Computed values

When a nanosheet of α-GeSe (No. 62) (N = 2 layers) is calculated with DFT-LDA, the cleavage energy is 0.5 J/m2. When a nanosheet of orthorhombic PbO (thickness 1 layer) is calculated with DFT-LDA, the cleavage energy is 0.3 J/m2. When a nanosheet of Sn₃S₂ (No. 11) (thickness 1 layer) is calculated with vdW-DF-cx, the cleavage energy is 0.5 J/m2. We ran PET-OMat-S+D3(BJ) (machine-learned potential) on a nanosheet of NiClI (No. 160) (N = 3 layers) and found that its cleavage energy is 0.4 J/m2. When a nanosheet of Sn₂ZrS₆ (No. 12) (N = 2 layers) is calculated with rev-vdW-DF2, the cleavage energy is 0.3 J/m2. We ran PET-OMAD-S+D3(BJ) (machine-learned potential) on a sheet of 3R-MoS2 (R3m) (3 layers) and found that its cleavage energy is 0.9 J/m2. When a sheet of monoclinic As2Se3 (P21/c) (3 layers) is calculated with PBE+D3(BJ), the cleavage energy is 0.5 J/m2. We ran PBE+D3(BJ) on a nanosheet of HfSeS (No. 156) (N = 4 layers) and found that its cleavage energy is 0.4 J/m2. When a nanosheet of MoWO₆ (No. 38) (thickness 1 layer) is calculated with optB88-vdW, the cleavage energy is 0.4 J/m2. We ran PBE+D3 on a nanosheet of ZnSn₃O₄ (No. 38) (N = 2 layers) and found that its cleavage energy is 0.4 J/m2. We ran PBE+D3(BJ) on a nanosheet of PTeAsSe₂ (No. 8) (thickness 1 layer) and found that its cleavage energy is 0.5 J/m2. When a sheet of CuNi2I6 (C2/m) (1 layer) is calculated with WC (remark: not the ground state; doubtful: it includes the strain energy of another functional's geometry), the cleavage energy is 0.0 J/m2.